According to PET-OMat-S (machine-learned potential), a neutral Sb-on-Sn antisite in Sc5Sn2Sb (I4/mcm) (32-atom cell, from the pure elements) has a formation energy of -0.5 eV.